Calculated properties

Compound; Symmetry; Functional; Theoretical E_g^dir [eV]; Theoretical band gap with SOC [eV]
Li6CrF12; R-3; HSE; 1.36; 1.33